Computed values

formula  space group  functional  lowest optical phonon frequency at Γ (imaginary shown as negative) [1/cm]
InGa3Sb2As2  P3m1  PBEsol+D3  26.69
Rb2ScSbS4  P2/m  SevenNet-0 (machine-learned potential)  -65.11